Crystal; Space group; Case; Theory; Remark; Result
AlTi2C; P63/mmc; Ru dopant on an Al site; PBEsol on r2SCAN geometries; not checked against measurements; dissolution energy of Ru with elemental bulk Ru and Al as reference states 1.49 eV
HfN; Fm-3m; Co on N's site, rich limits set by the pure elements or spontaneous vacancies, ignoring other compounds; r2SCAN meta-GGA; not checked against measurements; "heat of solution of bulk cobalt at the Hf-rich limit 1.92 eV; heat of solution of bulk cobalt at the N-rich limit 2.80 eV"
Mo2N; I41/amd; Al on Mo's site; RPBE on r2SCAN geometries; "not checked against measurements; the host's order may not be its lowest; the perfect host can distort, which makes this less sure; the ideal crystal is unstable in this method; may not be converged with the cell's size"; dissolution energy of Al with elemental bulk Al and Mo as reference states -0.56 eV
Si4O5N2 (amorphous); -; one Kr atom, lowest-energy site in one cell, centered 2.68 Å from the nearest atom of the pristine glass, shortest contact Kr–O 2.88 Å; rev-vdW-DF2 on r2SCAN+rVV10 geometries; "not checked against measurements; a learned potential made the glass"; incorporation energy relative to the isolated gas species (negative if bound) 0.23 eV